{"compound": "LaRu3Si2", "space_group": "P6/mmm, #191", "system": "uniaxial strain ∥ [0001]: -1.5%", "method": "DFT-PBE", "remark": "doubtful", "E_strained − E_unstrained [meV per atom]": 0.796}
{"compound": "AlB7As8", "space_group": "Fmm2, #42", "method": "PBE+D3", "theoretical lowest direct band-gap energy E_dir [eV]": 0.643}
{"compound": "Be3GaPBi2", "space_group": "P-6m2, #187", "method": "DFT-PBE", "theoretical energy band gap [eV]": 0.00}
{"compound": "ordered InSe0.75S0.25", "system": "freestanding sheet, +2.4% equibiaxial in-plane strain", "method": "SCAN", "remark": "doubtful", "E_vac − E_VBM [eV]": 6.10}
{"compound": "KBaZrNbO6", "space_group": "F-43m, #216", "system": "(001) biaxial strain, ε = +1.6%", "method": "DFT-PBEsol", "volume per atom [A^3/atom]": 14.0}
{"compound": "CrCuTe2", "space_group": "P4/mmm, #123", "method": "PET-OMat-S (machine-learned potential)", "volume per atom [A^3/atom]": 22.1}
{"compound": "ordered W0.5Mo0.5O3", "space_group": "Amm2, #38", "system": "under 1.5 GPa", "method": "HSE06@PBE", "theoretical lowest direct band-gap energy E_dir [eV]": 3.031}
{"compound": "ordered Hf0.5Zr0.5S2", "space_group": "C2/m, #12", "method": "DFT-PBE", "orientationally averaged effective hole mass (harmonic average) [m0]": 0.653}
{"compound": "wurtzite germanium carbide", "space_group": "P63mc, #186", "method": "DFT-PBE", "remark": "without LO-TO splitting", "highest Γ-point phonon frequency [1/cm]": 734}
{"compound": "silver sesquioxide", "space_group": "Fdd2, #43", "system": "uniaxial strain ∥ [001]: -1.5%, transverse dimensions constant", "method": "DFT-PBEsol", "orientationally averaged effective hole mass (harmonic average) [m0]": 2.662, "E_strained − E_unstrained [meV per atom]": 0.959, "uniaxial stress (+ tensile, − compressive) [GPa]": -1.304}
{"compound": "tetragonal barium metatitanate", "system": "uniaxial strain ∥ [100]: -1%", "method": "DFT-HSE06", "theoretical lowest direct band-gap energy E_dir [eV]": 3.706, "experiment": "unstrained BaTiO3 (P4mm): smallest direct gap 3.05 eV (298 K, optical absorption)"}
{"compound": "InGa2N3", "space_group": "Cm, #8", "system": "(001) biaxial strain, ε = -1.5%", "method": "GFN1-xTB (tight binding)", "E_strained − E_unstrained [meV per atom]": 3.604, "average in-plane stress (tensile positive) [GPa]": -2.789}